Computed values

We ran DD-r2SCAN on Ti on the Ga site ($\mathrm{Ti_{Ga}}$) in β-gallium oxide (6-fold O-coordinated Ga site, mean distance 2.00 Å, total magnetic moment 0 μB for q = +1 and 1 μB for q = 0) (remark: the host also self-traps holes; such barriers missed their lab check, and real ones can be far lower) and found that its E$_{b}$,p (classical, CC diagram, q = 0 before capture) is 2.14 eV and its nonradiative hole capture barrier in the Marcus approximation, charge state 0 before capture is 1.76 eV. We ran HISS on Mg on the Al site adjacent to a missing O atom ($\mathrm{Mg_{Al}}$–$\mathrm{V_{O}}$) in α-alumina (R$\bar{3}$c) (total spin moment of 1 μB in the 0 charge state and 0 μB in the -1 charge state) (remark: such barriers missed their lab check, and real ones can be far lower) and found that its classical barrier to electron trapping by the defect in charge state 0, from configuration-coordinate curves is 1.00 eV, its ΔE$_{b}$ for e⁻ capture (Marcus), initial charge state 0 is 0.80 eV, its E$_{b}$,p (classical, CC diagram, q = -1 before capture) is 2.12 eV and its nonradiative hole capture barrier in the Marcus approximation, charge state -1 before capture is 2.03 eV. When Na on the Ca site ($\mathrm{Na_{Ca}}$) in alpha-calcium fluoride (total spin moment of 1 μB in the 0 charge state and 0 μB in the -1 charge state) is calculated with DD-r2SCAN (remark: the carrier changes its orbital on the way; such barriers missed their lab check, and real ones can be far lower), the classical barrier to electron trapping by the defect in charge state 0, from configuration-coordinate curves is 2.10 eV and the nonradiative hole capture barrier in the Marcus approximation, charge state -1 before capture is 0.00 eV. When Pb on Cd's site in zinc-blende CdTe (F-43m) (net spin 1 μB at charge +1 and 0 μB at charge 0) is calculated with HISS (remark: from an extrapolated curve; such barriers missed their lab check, and real ones can be far lower), the classical barrier to electron trapping by the defect in charge state +1, from configuration-coordinate curves is 0.85 eV. We ran DD-r2SCAN on Sn on the In site adjacent to a missing Zn atom ($\mathrm{Sn_{In}}$–$\mathrm{V_{Zn}}$) in monoclinic IGZO (P2/m) (ordered-cation cell, In site, coordination number 6 (O), d$_{avg}$ = 2.19 Å, M = 1 μB (q = 0), M = 0 μB (q = -1)) (remark: one charge is never the lowest (negative U); the carrier changes its orbital on the way; such barriers missed their lab check, and real ones can be far lower) and found that its classical barrier to electron trapping by the defect in charge state 0, from configuration-coordinate curves is 0.20 eV, its ΔE$_{b}$ for e⁻ capture (Marcus), initial charge state 0 is 0.27 eV and its nonradiative hole capture barrier in the Marcus approximation, charge state -1 before capture is 0.01 eV. We ran r²SCAN on Al on the Si site adjacent to C on the Si site ($\mathrm{Al_{Si}}$–$\mathrm{C_{Si}}$) in β-silicon nitride (P6$_{3}$/m) (net spin moment: 1 μB for charge 0, 0 μB for charge -1, metastable defect configuration for charge -1) (remark: from an extrapolated curve; such barriers missed their lab check, and real ones can be far lower) and found that its classical barrier to electron trapping by the defect in charge state 0, from configuration-coordinate curves is 2.25 eV and its E$_{b}$,p (classical, CC diagram, q = -1 before capture) is 0.07 eV. When Ti on the La site ($\mathrm{Ti_{La}}$) in hexagonal lanthanum oxide (P$\bar{3}$m1) (net spin moment: 1 μB for charge 0, 0 μB for charge -1, metastable defect configuration for charge 0) is calculated with r²SCAN (remark: the spin is unsure; one vibration describes it poorly; such barriers missed their lab check, and real ones can be far lower), the classical barrier to electron trapping by the defect in charge state 0, from configuration-coordinate curves is 0.17 eV. We ran HSE06 on Ti on the Hf site adjacent to a Li interstitial defect ($\mathrm{Ti_{Hf}}$–$\mathrm{Li_{i}}$) in m-hafnium oxide (total spin moment of 0 μB in the +1 charge state and 1 μB in the 0 charge state) (remark: the host also self-traps holes; such barriers missed their lab check, and real ones can be far lower) and found that its E$_{b}$,p (classical, CC diagram, q = 0 before capture) is 1.90 eV and its nonradiative hole capture barrier in the Marcus approximation, charge state 0 before capture is 1.23 eV. We ran HSE06 on P on the N site adjacent to a missing N atom ($\mathrm{P_{N}}$–$\mathrm{V_{N}}$) in gallium nitride (total spin moment of 1 μB in the +2 charge state and 0 μB in the +1 charge state) (remark: one charge is never the lowest (negative U); such barriers missed their lab check, and real ones can be far lower) and found that its classical barrier to electron trapping by the defect in charge state +2, from configuration-coordinate curves is 1.11 eV, its ΔE$_{b}$ for e⁻ capture (Marcus), initial charge state +2 is 1.37 eV, its E$_{b}$,p (classical, CC diagram, q = +1 before capture) is 0.04 eV and its nonradiative hole capture barrier in the Marcus approximation, charge state +1 before capture is 0.05 eV. We ran r²SCAN on Fe on Ti's site in anatase TiO2 (I41/amd) (net spin 3 μB at charge +1 and 4 μB at charge 0) (remark: the same atoms are lower as another defect; the host also self-traps holes; from an extrapolated curve; such barriers missed their lab check, and real ones can be far lower) and found that its E$_{b}$,p (classical, CC diagram, q = 0 before capture) is 0.00 eV. When a substitutional Au impurity adjacent to a Cr interstitial defect ($\mathrm{Au_{Si}}$–$\mathrm{Cr_{i}}$) in silicon (total spin moment of 3 μB in the 0 charge state and 4 μB in the -1 charge state) is calculated with DD-r2SCAN (remark: from an extrapolated curve; such barriers missed their lab check, and real ones can be far lower), the classical barrier to electron trapping by the defect in charge state 0, from configuration-coordinate curves is 0.01 eV and the E$_{b}$,p (classical, CC diagram, q = -1 before capture) is 1.75 eV. We ran DD-r2SCAN on As on the O site ($\mathrm{As_{O}}$) in zinc oxide (total spin moment of 2 μB in the +1 charge state and 1 μB in the 0 charge state) (remark: the carrier changes its orbital on the way; from an extrapolated curve; such barriers missed their lab check, and real ones can be far lower) and found that its classical barrier to electron trapping by the defect in charge state +1, from configuration-coordinate curves is 0.32 eV and its E$_{b}$,p (classical, CC diagram, q = 0 before capture) is 0.49 eV. When Fe on the Si site ($\mathrm{Fe_{Si}}$) in orthorhombic disilicon dinitride oxide (Cmc2$_{1}$) (total spin moment of 3 μB in the +1 charge state and 4 μB in the 0 charge state) is calculated with HISS (remark: the spin is unsure; such barriers missed their lab check, and real ones can be far lower), the E$_{b}$,p (classical, CC diagram, q = 0 before capture) is 0.02 eV and the nonradiative hole capture barrier in the Marcus approximation, charge state 0 before capture is 0.02 eV. When Cr on the Hf site ($\mathrm{Cr_{Hf}}$) in ordered Hf$_{0.5}$Zr$_{0.5}$O$_{2}$ (Pc) (total spin moment of 3 μB in the -1 charge state and 4 μB in the -2 charge state) is calculated with r²SCAN (remark: from an extrapolated curve; such barriers missed their lab check, and real ones can be far lower), the classical barrier to electron trapping by the defect in charge state -1, from configuration-coordinate curves is 0.03 eV and the ΔE$_{b}$ for e⁻ capture (Marcus), initial charge state -1 is 0.04 eV. We ran DD-r2SCAN on Zn on the Ti site ($\mathrm{Zn_{Ti}}$) in tetragonal strontium titanate (I4/mcm) (total spin moment of 1 μB in the -1 charge state and 0 μB in the -2 charge state) (remark: one charge is never the lowest (negative U); depends on the cell's size; may include a distortion of the host itself; such barriers missed their lab check, and real ones can be far lower) and found that its classical barrier to electron trapping by the defect in charge state -1, from configuration-coordinate curves is 0.57 eV. We ran DD-r2SCAN on vanadium on the Zn site in sphalerite (zinc sulfide) (total spin moment of 2 μB in the +1 charge state and 3 μB in the 0 charge state) (remark: from an extrapolated curve; such barriers missed their lab check, and real ones can be far lower) and found that its classical barrier to electron trapping by the defect in charge state +1, from configuration-coordinate curves is 1.20 eV.